Computed values

| Crystal | Space group | Case | Functional | Remark | Result |
|---|---|---|---|---|---|
| reaction GeH2(CO)(g) → GeH(CO)(g) + H(g) | - | - | PBE0-D3(BJ)//ωB97X-D3(BJ) | not checked against measurements | D_0 2.59 eV |
| gaseous CrF | - | name: chromium monofluoride | ωB97X-D3(BJ) | - | distance between the chromium and fluorine atoms 1.800 Å |
| Hf0.5Zr0.5O2 (polar orthorhombic Pca2₁) doped with Zn on 3.12% of the cation sublattice and charge-balanced by vacancies on 1.56% of O sites | - | (001) growth plane, +2% biaxial strain, disorder represented by a single quasi-random Zr16Hf15ZnO63 supercell | r2SCAN+rVV10 | - | density (ρ) 7.841 g/cc; effective frequency of the polar lattice vibrations 284 cm^-1 |
| two-atom system of uncharged Cr and Co in free space | - | lowest electronic state found, relative to the separated-atom limit | scalar-relativistic LDA | not checked against measurements | interaction energy ΔE_int at 0.5 Å 1085.5 eV; interaction energy ΔE_int at 0.6 Å 547.0 eV; interaction energy ΔE_int at 0.7 Å 293.5 eV; interaction energy ΔE_int at 0.8 Å 165.6 eV; interaction energy ΔE_int at 0.9 Å 94.68 eV; interaction energy ΔE_int at 1 Å 52.90 eV |
| beta-Si3N4 | P63/m | Ge on N's site, on the N site with 3 Si neighbours at a mean 1.73 Å, net spin 1 μB at charge +2 and 0 μB at charge +1 | r2SCAN | one charge is never the lowest (negative U); one charge would lose its carrier to a band; such values missed their lab check | effective vibrational energy ħΩ of the charge +2 state along the +2/+1 configuration coordinate 50 meV; structural relaxation energy of the q = +1 state from the atomic positions of the q = +2 state 0.78 eV; Huang–Rhys factor S for relaxation in charge state +1 from the geometry of charge state +2 11; effective vibrational energy ħΩ of the charge +1 state along the +2/+1 configuration coordinate 60 meV; PL FWHM (0 K, electron capture, initial charge +2) 0.59 eV |
| Ge–H bond rupture by F⁻(aq) in the Ge model cluster GeH(GeH3)2–H | - | with 2 extra water molecules treated explicitly, 1 mol L⁻¹ etchant, direct pathway involving no adduct | ωB97M-V/C-PCM//B3LYP-D4 | this method missed its lab check | relative Gibbs energy of the pre-reactive complex (25 °C, separated reactants as zero) 40.1 kJ/mol; ΔG‡ vs. separated reactants (Ge–F formation, Ge–H cleavage, H transfer, 25 °C) 169.6 kJ/mol; free energy of the product complex with respect to the isolated reactants at 25 °C 39.8 kJ/mol |
| ZrO2 (polar orthorhombic Pca2₁) doped with Be on 3.12% of the cation sublattice and charge-balanced by vacancies on 1.56% of O sites | - | fully relaxed (zero stress), one Zr31BeO63 SQS realization, single ferroelectric domain, Voigt axes 1 ∥ long lattice vector and 3 ∥ P counted from fluorite | HSE06 | not checked against measurements; uncertain, as one strain is very soft | piezoelectric tensor component d33 -5.6 pm/V; piezoelectric tensor component d31 -1.3 pm/V; piezoelectric tensor component d32 -5.5 pm/V; piezoelectric tensor component d15 3.4 pm/V; piezoelectric tensor component d24 9.4 pm/V |
| HexSH adsorbed on hydroxylated α-Al2O3(0001), with 15.3 bridging OH per nm² | - | non-dissociative adsorption, θ = 0.73 nm⁻² | r2SCAN+rVV10 | - | Bader net charge on the adsorbed molecule or its fragments 0.01 e; vacuum-level change caused by the adsorbate 0.12 eV |
| the reaction AlH3* → AlH2* + H* on Rh(111) | - | - | harmonic transition-state theory on RPBE//rev-vdW-DF2 | - | log10 of the rate constant of the forward reaction in s⁻¹ at 200 °C 12.9; log10 of the rate constant of the forward reaction in s⁻¹ at 300 °C 13.0; log10 of the rate constant of the forward reaction in s⁻¹ at 400 °C 13.1; log10 of the reactive sticking probability at 300 °C 0.0 |
| product complex for the gas-phase ligand-exchange reaction InF3 + AlI3 → InF2I + AlFI2 | - | spin multiplicity 1 | r2SCAN-D4//ωB97X-D3(BJ) | not checked against measurements | H − H(separated reactants) at 298 K -350.0 kJ/mol |
| HfAl2O5 with an amorphous structure | - | one He atom, at one cell's limiting aperture, a ring window of 4 Al, 2 Hf and 6 O atoms, centered 1.55 Å from the closest atom of the undeformed glass, nearest contact He–O 2.06 Å | r2SCAN+rVV10 | not checked against measurements; a learned potential made the glass | Ea for permeation (highest transition state on the easiest route through the glass vs. the free gas) 1.15 eV; activation energy for diffusion, from the most stable site to the top of the easiest path through the glass 0.77 eV; ΔZPE (permeation barrier) 0.06 eV |
| reaction Mo(C6H6)2* + O* → Mo(cyclo[CCHCHCHCHCH])(C6H6)* + OH* on Mo(321) | - | - | optB88-vdW//rev-vdW-DF2 | the same calculation in rev-vdW-DF2 missed its lab check | reaction barrier referenced to the separately adsorbed reactants 1.97 eV |
| the aqueous oxidation of the Si-H bond of Si(SiH3)2F-H (a cluster model of silicon) by H2O2 | - | 3 further explicit waters, etchant at 1 mol/L, multistep oxidation | ωB97M-V/SMD//B3LYP-D4 | this method missed its lab check | contribution of the gas-phase electronic energy to Δ‡G at T = 25 °C 30.2 kJ/mol; continuum solvation contribution to the Gibbs energy of activation at 25 °C 27.7 kJ/mol; contribution of the zero-point energy change to the free energy of activation at 25 °C -2.2 kJ/mol; thermal enthalpy component of the free energy barrier at 25 °C 1.4 kJ/mol; entropic contribution (−TΔS‡) to the Gibbs free energy of activation at 25 °C 48.1 kJ/mol |
| InGaZnO4 (amorphous, low density, 4.75 g/cm³) | - | 96 O atoms, undefected host, quenched structure no. 3 | r2SCAN | not checked against measurements; a learned potential made the glass | σ of the initial-state O 1s CLS over atoms 0.34 eV; most negative O 1s core-level binding-energy shift from the average (initial-state approximation) -0.76 eV; maximum initial-state O 1s binding-energy shift relative to the mean over these atoms 0.85 eV |
| an isolated pair of neutral Co and I atoms | - | lowest electronic state found, relative to the separate atoms | scalar-relativistic PBE0 | not checked against measurements | interaction energy ΔE_int at 0.3 Å 8831.0 eV; interaction energy ΔE_int at 0.35 Å 5952.4 eV; interaction energy ΔE_int at 0.4 Å 4170.2 eV; interaction energy ΔE_int at 0.45 Å 2985.5 eV; interaction energy ΔE_int at 0.5 Å 2130.6 eV; interaction energy ΔE_int at 0.6 Å 1142.7 eV |
| silylated SiO2 (α-cristobalite, (101) face) with 2.4 –OSi(CH₃)₃ and 2.4 residual OH per nm² | - | O atom (in C7H6O; bonded to C, and to Si of the surface) of reacted benzaldehyde (turned into C8H9O (with CH3 from the slab, on Si)), adsorption density 0.61 nm⁻² | r2SCAN on r2SCAN+rVV10 geometries | one of several forms of this termination; other products may be lower | ground-state partial charge on O from Bader analysis -1.40 e; Q_Bader of O (final state, incl. core-hole charge) -0.80 e; Bader electrons gained by the adsorbate upon core-hole creation (overestimates the charge transfer) 0.33 |